[r2SCANh] Hg3STe2 (C2), C2 order with 48% unlike pairs (remark: doubtful: it includes the strain energy of another functional's geometry): E − E(C2 order, 38% unlike pairs) = 7.137 meV per atom